crystal; space group; case; functional; result
NaSrFeF₆; P2₁2₁2₁, no. 19; (0 1 0) surface plane; r2SCAN+U; ionisation energy 6.94 eV
BaV₄O₈; C2/m, no. 12; -; DFT-HSE06; "calculated E_g^dir 1.92 eV; ρ_calc 4.12 g/cm3; formation energy with respect to competing phases 79 meV/atom"